Crystal & Case & Theory & Remark & Ionization energy [eV] \\
\hline
Ga1 In1 S1 Se1 & atomically thin sheet, bilayer, one layer rotated by 180°, S directly above Se & HSE06@PBE & doubtful & 5.81 \\